compound & system & functional & remark & adsorption energy, defined as E(adsorbate/surface) − E(surface) − E(free adsorbate) [eV] \\
\hline
HCl on a-SiO$_2$ with 4.1 F per nm² & coverage 0.69 per nm², intact & RPA+rSE@PBEsol//r2SCAN+rVV10 & not checked against measurements; one small patch, and a learned potential made the glass; the surface is metastable, as it has a lower form & -0.25 \\